crystal, symmetry, system, functional, remark, result
HfIrSn, P-62m, r2SCAN structure, LAK, -, G/A (ballistic) across (0001) 0.399 ×10¹⁵ S/m²; G/A (ballistic) across (10-10) 0.0514 ×10¹⁵ S/m²; G/A (ballistic) across (11-20) 0.0515 ×10¹⁵ S/m²; G/A (ballistic) across (10-11) 0.345 ×10¹⁵ S/m²
Ba3Al2Sn2, Immm, "r2SCAN structure, axes a < b < c", LAK, -, G/A (ballistic) across (001) 0.0449 ×10¹⁵ S/m²; G/A (ballistic) across (100) 0.187 ×10¹⁵ S/m²; G/A (ballistic) across (010) 0.144 ×10¹⁵ S/m²; G/A (ballistic) across (110) 0.179 ×10¹⁵ S/m²; G/A (ballistic) across (101) 0.183 ×10¹⁵ S/m²; G/A (ballistic) across (011) 0.141 ×10¹⁵ S/m²
D019 Al3Y, -, r2SCAN structure, LAK, -, G/A (ballistic) across (0001) 0.565 ×10¹⁵ S/m²; G/A (ballistic) across (10-10) 0.316 ×10¹⁵ S/m²; G/A (ballistic) across (11-20) 0.325 ×10¹⁵ S/m²; G/A (ballistic) across (10-11) 0.487 ×10¹⁵ S/m²
BaGe (barium monogermanide), Cmcm, "r2SCAN structure, axes c < a < b", HSE06, -, G/A (ballistic) across (111) 0.112 ×10¹⁵ S/m²
tetragonal YC2, I4/mmm, -, LAK, not checked against measurements, G/A (ballistic) across (001) 0.824 ×10¹⁵ S/m²; G/A (ballistic) across (100) 0.652 ×10¹⁵ S/m²; G/A (ballistic) across (110) 0.601 ×10¹⁵ S/m²; G/A (ballistic) across (101) 0.705 ×10¹⁵ S/m²; G/A (ballistic) across (111) 0.643 ×10¹⁵ S/m²; average Sharvin conductance per unit area over all plane orientations 0.701 ×10¹⁵ S/m²
Al8Mo3, C2/m, -, r2SCAN with spin–orbit coupling, "not checked against measurements; it has a gap in HSE06, so may be no metal", G/A (ballistic) across (111) 0.0144 ×10¹⁵ S/m²; average Sharvin conductance per unit area over all plane orientations 0.0165 ×10¹⁵ S/m²
NbPS, Immm, "r2SCAN structure, axes a < b < c", HSE06, -, G/A (ballistic) across (111) 0.304 ×10¹⁵ S/m²
pyrite-type rhodium diselenide, -, r2SCAN structure, LAK, -, G/A (ballistic) across (001) 0.609 ×10¹⁵ S/m²; G/A (ballistic) across (110) 0.629 ×10¹⁵ S/m²; G/A (ballistic) across (111) 0.632 ×10¹⁵ S/m²
Sc3P, Pnma, "r2SCAN structure, axes c < a < b", r²SCAN, -, G/A (ballistic) across (111) 0.122 ×10¹⁵ S/m²
Mo3Re2C, P4132, r2SCAN structure, r²SCAN, -, G/A (ballistic) across (001) 0.405 ×10¹⁵ S/m²; G/A (ballistic) across (110) 0.380 ×10¹⁵ S/m²; G/A (ballistic) across (111) 0.384 ×10¹⁵ S/m²
MgPd2, Pnma, "r2SCAN structure, axes b < a < c", LAK, -, G/A (ballistic) across (111) 0.412 ×10¹⁵ S/m²
ReBe2, P63/mmc, r2SCAN structure, LAK, -, G/A (ballistic) across (0001) 0.879 ×10¹⁵ S/m²; G/A (ballistic) across (10-10) 0.712 ×10¹⁵ S/m²; G/A (ballistic) across (11-20) 0.712 ×10¹⁵ S/m²; G/A (ballistic) across (10-11) 0.772 ×10¹⁵ S/m²